First-principles data

crystal, system, functional, remark, result
"free-standing ZrO2 slab (parent phase: polar orthorhombic Pca21, orientation: (001), cation layers: 6)", "polar axis ∥ c, O→N substitution on the (+) face and H⁺ added on the (−) face, 1 each per cell (27 Å²)", r²SCAN+rVV10, not checked against measurements, "out-of-plane distance between metal-ion layers 1 and 2, numbered from the positively poled face 2.211 angstrom; out-of-plane distance between metal-ion layers 2 and 3, numbered from the positively poled face 2.585 angstrom; out-of-plane distance between metal-ion layers 3 and 4, numbered from the positively poled face 2.522 angstrom; out-of-plane distance between metal-ion layers 4 and 5, numbered from the positively poled face 2.556 angstrom; out-of-plane distance between metal-ion layers 5 and 6, numbered from the positively poled face 2.509 angstrom"
"m-HfO2 (001) slab in vacuum (P21/c, 6 cation layers)", "F substituted for O at 2 F per O, 2 O replaced per 26 Å² on each face", r²SCAN+rVV10, not checked against measurements, "interlayer spacing between cation layers 1 and 2 (numbered from the surface, averaged over both faces) 2.628 angstrom; interlayer spacing between cation layers 2 and 3 (numbered from the surface, averaged over both faces) 2.591 angstrom; interlayer spacing between cation layers 3 and 4 (numbered from the surface, averaged over both faces) 2.591 angstrom"
"free-standing Hf0.5Zr0.5O2 slab (parent phase: polar orthorhombic Pca21, orientation: (011), cation layers: 8)", "polar axis: c, cation order: alternating Hf/Zr planes, cell: 1×2 (75 Å²), positive face: 3 F⁻ added per cell, negative face: 3 O replaced with F per cell", r²SCAN+rVV10, not checked against measurements, "out-of-plane distance between metal-ion layers 1 and 2, numbered from the positively poled face 1.484 angstrom; out-of-plane distance between metal-ion layers 2 and 3, numbered from the positively poled face 1.901 angstrom; out-of-plane distance between metal-ion layers 3 and 4, numbered from the positively poled face 1.710 angstrom; out-of-plane distance between metal-ion layers 4 and 5, numbered from the positively poled face 1.764 angstrom; out-of-plane distance between metal-ion layers 5 and 6, numbered from the positively poled face 1.768 angstrom; out-of-plane distance between metal-ion layers 6 and 7, numbered from the positively poled face 1.825 angstrom"
free-standing rock-salt (Fm-3m) AlN(100) slab with 8 cation layers, bare surfaces, r²SCAN+rVV10, not checked against measurements, "interlayer spacing between cation layers 1 and 2 (numbered from the surface, averaged over both faces) 1.980 angstrom; interlayer spacing between cation layers 2 and 3 (numbered from the surface, averaged over both faces) 2.022 angstrom; interlayer spacing between cation layers 3 and 4 (numbered from the surface, averaged over both faces) 2.013 angstrom; interlayer spacing between cation layers 4 and 5 (numbered from the surface, averaged over both faces) 2.014 angstrom"